DFT results

| crystal | space group | functional | remark | result |
|---|---|---|---|---|
| Ca2CrNbO6 | I4/m | r2SCAN+U | - | critical temperature for antiferromagnetic order 35 K; mean-field ordering temperature 55 K; paramagnetic Curie temperature θ_p -112 K; bandwidth of spin-wave excitations 13 meV; fastest spin-wave speed 7.9 km s⁻¹; smallest spin wave velocity 3.2 km s⁻¹ |
| EuNa2O12P4 | P4/nbm, No. 125 | r2SCAN | - | mean Bader atomic volume of sodium 8.5 Å³; mean Bader atomic volume of europium 18.0 Å³; mean Bader atomic volume of phosphorus 2.9 Å³; mean Bader atomic volume of oxygen 16.0 Å³ |
| HgIn2S3Te | P1, No. 1 | r2SCAN+rVV10 | - | atomic volume 28 Å^3/atom |
| palladium rhodium telluride Pd2RhTe4 | C2/m, No. 12 | r2SCAN | metallic, and in good metals electrons carry most of the heat | Pugh's ductility index (B/G) 3.14; longitudinal sound velocity 3.88 km s⁻¹; transverse acoustic velocity 1.84 km s⁻¹; mean sound speed 2.07 km s⁻¹; Debye temperature 217 K; glass limit of κ_lat 0.52 W/(m·K) |
| lithium rhodium fluoride Li3RhF6 | R-3, No. 148 | r2SCAN | - | mean Bader atomic volume of lithium 3.1 Å³; mean Bader atomic volume of rhodium 12.0 Å³; mean Bader atomic volume of fluorine 13.9 Å³ |
| strontium yttrium gold selenide SrYAuSe3 | Cmcm, No. 63 | r2SCAN+rVV10 | - | hole effective mass along a 0.32 m₀; hole effective mass along [001] 0.98 m₀; hole mass along the b-axis 1.8 m₀ |
| RbPdPuS3 | P21/m | r2SCAN+rVV10 | - | nearest-neighbour bond length d(Pd–S) 2.35 Å; nearest-neighbour bond length d(Pu–S) 2.68 Å; nearest-neighbour bond length d(Rb–S) 3.37 Å |
| Sm2MnGa6 intermetallic | Fm-3m, No. 225 | r2SCAN | - | formation energy -0.6 eV atom⁻¹ |
| potassium gold sulfide K3AuS2 | R-3c, No. 167 | r2SCAN+rVV10 | - | energy spacing of the two uppermost valence bands 0.00 eV |
| Nb14RuPt intermetallic | Cmmm, No. 65 | r2SCAN | - | nearest-neighbour bond length d(Nb–Ru) 2.74 Å; nearest-neighbour Nb–Nb distance 2.78 Å; nearest-neighbour bond length d(Nb–Pt) 2.79 Å |
| C18H12F4I2N2 | P-1 | r2SCAN+rVV10 | - | mean Bader atomic volume of carbon 9.8 Å³; mean Bader atomic volume of hydrogen 6.7 Å³; mean Bader atomic volume of nitrogen 14.5 Å³; mean Bader atomic volume of iodine 41.8 Å³; mean Bader atomic volume of fluorine 15.7 Å³ |
| europium sulfide Eu3S4 | I-43d, No. 220 | r2SCAN | - | nearest-neighbour bond length d(Eu–S) 2.87 Å |
| C10H11BrO | P21 | r2SCAN+rVV10 | - | energy spacing of the two uppermost valence bands 0.00 eV |
| CaY3Pt2 intermetallic | Pmc2_1, No. 26 | r2SCAN | - | C44 14.8 GPa; C55 25.5 GPa; C66 23.2 GPa |
| MnPdAuIn intermetallic | F-43m, No. 216 | r2SCAN | - | Mn magnetic moment 4.26 μB; Pd magnetic moment 0.08 μB; Au magnetic moment 0.04 μB |
| ZrPt3Zn2 | P-3m1 | r2SCAN | - | unscreened intraband plasma energy 4.90 eV; minimum Drude plasma frequency over polarization directions 3.36 eV; lowest plasmon excitation energy 13.30 eV; −ε_1/ε_2 at 633 nm 0.33; solar absorptivity of the opaque material 36 %; visible light transmittance of a 10 nm film 31 % |
| Sc4RuIr2 intermetallic | R-3m, No. 166 | r2SCAN | metallic, and in good metals electrons carry most of the heat | Pugh's ductility index (B/G) 2.82; longitudinal sound velocity 4.77 km s⁻¹; transverse acoustic velocity 2.34 km s⁻¹; mean sound speed 2.63 km s⁻¹; Debye temperature 296 K; glass limit of κ_lat 0.75 W/(m·K) |
| Ag2InGa | R3m | r2SCAN | - | average Ag Bader charge -0.17 e; average In Bader charge 0.16 e; average Ga Bader charge 0.19 e |
| lithium ytterbium iron nitride LiYb2Fe2N3 | C2/c, No. 15 | HSE06 | - | theoretical energy band gap 0.6 eV |
| copper scandium selenide CuSc5Se8 | F-43m, No. 216 | r2SCAN | - | E above hull 49 meV per atom; cohesive energy E_c 4.89 eV atom⁻¹; crystal density 4.48 g/cm^3 |
| In3HfF9 | Cc | r2SCAN | - | In 5s electron count per atom (filled states) 1.0; occupied In 5s band center relative to the valence band maximum -3.73 eV; In 5p electron count per atom (filled states) 0.8; occupied In 5p band center relative to the valence band maximum -3.69 eV; Hf 5d electron count per atom (filled states) 1.4; occupied Hf 5d band center relative to the valence band maximum -6.07 eV |
| NaPaPuS4 | Imma | r2SCAN+rVV10 | - | mean Bader atomic volume of sodium 10.8 Å³; mean Bader atomic volume of protactinium 20.5 Å³; mean Bader atomic volume of plutonium 20.8 Å³; mean Bader atomic volume of sulfur 35.5 Å³ |
| SrYAgS3 | Pnma | r2SCAN | - | mean Bader atomic volume of silver 18.9 Å³; mean Bader atomic volume of strontium 19.2 Å³; mean Bader atomic volume of yttrium 14.5 Å³; mean Bader atomic volume of sulfur 28.8 Å³ |
| barium platinum aluminum germanide BaPtAl4Ge2 | R-3m, No. 166 | r2SCAN | - | density of states at the Fermi level with spin-orbit coupling 0.34 per eV per atom |